Be6SiO8 (space group Pmn2_1) | r²SCAN | E_f: -2.94 eV atom⁻¹
LiAgBi2O4 (space group Iba2) | optB86b-vdW | magnetization M: 0.00 μ_B/atom
(151) Li10Au3Zn4GaAl2As10 surface (space group C2) | r²SCAN (remark: may be polar) | surface energy σ: 0.52 J/m2
Sc2PSe (space group P4/mmm) | r²SCAN | E_f: -1.80 eV atom⁻¹